ordered Al0.5In0.5VO4 (C2/m) was studied in hybrid DFT (HSE06), where its theoretical bandgap equals 4.68 eV.

Within hybrid DFT (HSE06), KAl2NbO6 (C2/c) is found to have a theoretical bandgap of 5.79 eV.

A neutral B-on-Ru antisite (BRu) in magnesium ruthenium gallium boride Mg3Ru3Ga2B (P-62m) (27-atom supercell) was studied in rMS-RPBEl, where its N(E) within ~0.4 eV of EF equals 0.342 states/eV per atom.

Within TM, CrFeSi (F-43m) is found to have a formation energy per atom of -0.19 eV per atom.

Within DFT (r2SCAN), the (110) surface of ScCoCuIn (F-43m) (8.8 Å film) is found to have a theoretical bandgap of 0.00 eV.

Within r2SCAN+D3(BJ), intermetallic Y4Zn3Al (R-3m) is found to have a N(E) within ~0.2 eV of EF of 0.748 states/eV per atom.

Within SG4, a Pt-for-Pd substitution (PtPd) in intermetallic LaPdCuSn2 (Cmme) (1 in every 6 substituted) is found to have a N(E) within ~0.4 eV of EF of 0.451 states/eV per atom.

Within hybrid DFT (HSE06), a neutral La-on-Ni antisite (LaNi) (next to 3 Ga, 1 La, 3 Ni and 3 Y) in intermetallic LaYNi4Ga2 (P-6m2) (32-atom supercell) is found to have a N(E) within ~0.4 eV of EF of 0.512 states/eV per atom.

Within WC, the (1 0 0) facet of intermetallic Au4Ag5In (C2/m) (film thickness 14.5 Å) (remark: doubtful: the k-mesh, or the interpolation on it, may be too coarse) is found to have a workfunction of 4.47 eV.

Pd substituting for Ni (next to 5 Co, 2 Fe and 5 Ni) in Fe2Co3Ni4 (C2/m) (1 in 16) was studied in DFT (PBEsol), where its ΔE_sub equals 0.30 eV.

Within hybrid DFT (HSE06), a neutral Sb vacancy in Cs2SnSb2 (C2/c) (30-atom cell) is found to have an average displacement of first-nearest-neighbor atoms away from the defect site of -0.137 Å and a greatest distance moved by any host atom of 0.357 Å.

Within rev-vdW-DF2, Mg2Hg3Zn2SbTe6 (P1) (well-separated dopants) is found to have a theoretical energy separation between the highest filled and lowest empty states of 0.000 eV.